Calculated properties

compound & space group & system & theory & remark & result \\
\hline
HfZrO4 & P-1 & Cr on Hf's site, an ordered alloy & DFT-HSE06 & - & nearest-neighbour distance d$_{NN}$ of Cr (neighbour: O), charge +2 1.62 angstrom; Cr displacement from the ideal lattice site, charge state +2 0.27 angstrom; nearest-neighbour distance d$_{NN}$ of Cr (neighbour: O), charge +1 1.62 angstrom; Cr displacement from the ideal lattice site, charge state +1 0.29 angstrom; nearest-neighbour distance d$_{NN}$ of Cr (neighbour: O), charge 0 1.80 angstrom; Cr displacement from the ideal lattice site, charge state 0 0.29 angstrom \\
ZnInGaO4 & R3m & Cr on In's site & DFT-r2SCAN & this charge state isn't settled & nearest-neighbour distance d$_{NN}$ of Cr (neighbour: O), charge 0 2.04 angstrom; Cr displacement from the ideal lattice site, charge state 0 0.02 angstrom \\
zinc oxide & - & Cr$_{i}$ defect & DD-RSH-CAM & this charge state isn't settled & nearest-neighbour distance d$_{NN}$ of Cr (neighbour: O), charge +4 1.74 angstrom; nearest-neighbour distance d$_{NN}$ of Cr (neighbour: O), charge +3 1.91 angstrom \\
B-Ta2O5 & C2/c & Cr on Ta's site & DFT-r2SCAN & - & nearest-neighbour distance d$_{NN}$ of Cr (neighbour: O), charge +1 1.62 angstrom; Cr displacement from the ideal lattice site, charge state +1 0.04 angstrom; nearest-neighbour distance d$_{NN}$ of Cr (neighbour: O), charge -2 1.89 angstrom; Cr displacement from the ideal lattice site, charge state -2 0.13 angstrom \\
tetragonal BaTiO3 & P4mm & Cr on Ti's site & DFT-HSE06 & the perfect host is probably unstable at 0 K & nearest-neighbour distance d$_{NN}$ of Cr (neighbour: O), charge +2 1.65 angstrom; Cr displacement from the ideal lattice site, charge state +2 0.15 angstrom; nearest-neighbour distance d$_{NN}$ of Cr (neighbour: O), charge +1 1.73 angstrom; Cr displacement from the ideal lattice site, charge state +1 0.16 angstrom; nearest-neighbour distance d$_{NN}$ of Cr (neighbour: O), charge 0 1.74 angstrom; Cr displacement from the ideal lattice site, charge state 0 0.02 angstrom \\